Computed values

r2SCAN gives a neutral Cl vacancy (site 1 of 2) in CsRbNi2Cl6 (P-6m2) (30-atom cell) a total spin magnetic moment of the cell of 11 Bohr magnetons and a highest spin moment of any atom of 1.602 Bohr magnetons. PBEsol gives PbSiGe2 (R3m) a lattice parameter along the a axis of 4.168 Å and a cell length c of 20.77 Å. PBEsol gives Pb3C2Sn (C2221) an atomic volume of 25 A^3/atom. HSE06@PBE gives neutral H in an interstitial position in silicon dioxide (P3121) (27-atom cell) a computed largest Eg near the Fermi energy of 4.351 eV, a computed HOMO-LUMO gap of 2.183 eV, a total spin magnetic moment of the cell of 1 Bohr magnetons and a highest spin moment of any atom of 0.183 Bohr magnetons. Experiment gives undoped SiO2 (α-quartz, P3121) a band gap of 8.9 eV. PBE predicts that neutral interstitial O in HfZnO3 (R3c) (40-atom cell) has a maximum change in position of a host atom of 1.060 Å. PBE+D3(BJ) predicts that ordered Hf0.5Zr0.5Br2Cl2 (P2) has an E_f of -1.8 eV per atom. PBE predicts that a vanadium dopant on a W site in ReWO6 (P4/mmm) (1 in 4) (remark: doubtful) has a near-Fermi-level density of states (DOS, window half-width ≈ 0.4 eV) of 0.157 states/eV per atom. rVV10 gives the (0001) surface of ScHf3 (P63/mmc) (10.1 Å film) a vacuum work function of 4.4 eV.